Computed values

We ran PBEsol on HSE06 geometries on Ni on Si's site in zinc-blende SiGe (space group F-43m) (an ordered alloy, charge -1, spin 1/2, about Cs symmetry, nucleus: Ni with 4 Ge at 2.29 to 2.35 Å, part of the defect and with the most spin) (remark: not the lowest state that a search found; not HSE06's ground state) and found that its net unpaired spin inside the atomic Voronoi polyhedron is 0.354 electrons.
We ran r2SCAN on HSE06 geometries on a Ta–vacancy defect pair (Ta(Zr)–V(O)) in monoclinic ZrO₂ (space group P2₁/c) (charge 0, spin 1/2, on the O site with 4 Zr at a mean 2.21 Å, about C1 symmetry, nucleus: Zr with 6 O at 2.08 to 2.22 Å, 3.34 Å from the atom with the most spin) and found that its net unpaired spin inside the atomic Voronoi polyhedron is 0.042 electrons.